crystal	space group	case	functional	shortest P-Ni distance [Å]	shortest P-Al distance [Å]	distance of P from the nearest ideal Al site (a vacated one) [Å]
Ni2Al3	P-3m1	phosphorus trapped by the aluminum vacancy, symmetry-distinct Al site of lowest energy, 5 P–Ni and 6 P–Al contacts	r2SCAN meta-GGA	2.35	2.75	0.01